Computed values

Task: estimate the DFT (PBE) result for Ni2Ge (Pnma).
Answer: longest Ge–X distance (X = first-shell neighbor) 2.812 Å

Q: What does DFT (PBE) give for Sn2GeSi (Pmm2) (+0.5% uniaxial strain along [001])?
A: The longest Ge–X distance (X = first-shell neighbor) is 2.680 Å and the mean transverse strain ε_trans is -0.146 %.